Computed values

formula & symmetry & system & functional & remark & result \\
\hline
hafnium tin oxide HfSn₂O₆ & #162 & +1.2% uniaxial strain along [0001] & PET-MAD-S 1.6+D3(BJ) (machine-learned potential) & - & lowest ω_opt(Γ) (< 0 if imaginary) 102.0 1/cm \\
Cs₂SrSn₂Se₃S & #8 & - & HSE06 & - & cell volume per atom 35.2 Å³ per atom \\
intermetallic Ti₁₀AlGa & #12 & - & HSE06 & - & calculated band gap Eg 0.00 eV \\
MoSi2-type Zr2Pd & I4/mmm & +1.5% shear strain between [110] and [001] & PET-MAD-S 1.6 (machine-learned potential) & - & lowest ω_opt(Γ) (< 0 if imaginary) 106.9 1/cm \\
Ag₂B₂TeS₂Se & #5 & - & r²SCAN & doubtful: the cell and its end members may not have kept one structure & ΔH_mix relative to Ag₂B₂S₃Se (C2) and Ag₂B₂Te₃Se (C2) 0.997 meV atom⁻¹ \\
lanthanum ruthenium cobalt boride LaRuCoB₂ & #119 & - & GGA-PBEsol & - & bulk modulus B 132 GPa \\
cadmium strontium arsenide Cd₂SrAs₂ & #164 & - & SOGGA & - & cell volume per atom 24.8 Å³ per atom \\
GeSe₂ & #152 & - & GGA-PBEsol & - & lowest ω_opt(Γ) (< 0 if imaginary) 24.69 1/cm \\